[ωB97X-D3(BJ)] gas-phase reaction WO₂Cl₂ + CH₃CH(CH₃)OH → WO₂(CH₃CH(CH₃)O)Cl + HCl: reaction entropy at 298 K and 1 bar = -26.8 J/(mol K), zero-point contribution to the reaction enthalpy = -10.3 kJ/mol
[ωB97X-D3(BJ)] the gas-phase reaction Ti(N(CH3)2)4 + Si(NH2)4 → Ti(N(CH3)2)3(NH2) + Si(NH2)3(N(CH3)2), second reactant: a molecular model of an amino group; surface modeled: silicon nitride: reaction entropy at 298 K and 1 bar = 28.8 J/(mol K), zero-point contribution to the reaction enthalpy = -1.5 kJ/mol
[ωB97X-D3(BJ)] reaction of WCl₆ with CH₃CH₂OH to form W(CH₃CH₂O)Cl₅ and HCl in the gas phase: reaction entropy at 298 K and 1 bar = -6.1 J/(mol K), zero-point contribution to the reaction enthalpy = -9.4 kJ/mol
[ωB97X-D3(BJ)] MoO₂I₂ + Si₂Cl₆ → MoO₂(SiCl₃)I + SiCl₃I (silylation, gas phase) (remark: a species has a lower, rearranged form): reaction entropy at 298 K and 1 bar = 15.9 J/(mol K), zero-point contribution to the reaction enthalpy = -1.1 kJ/mol